cubic Co3 Fe1 in Pm-3m, No. 221; MACE-MPA-0 (machine-learned potential); average volume per atom: 11.3 A^3/atom
orthorhombic Al2 Mn1 O8 W1(010) surface in Cmmm, No. 65, 9.7 Å film; TASK; max. atomic spin moment ms: 3.097 μB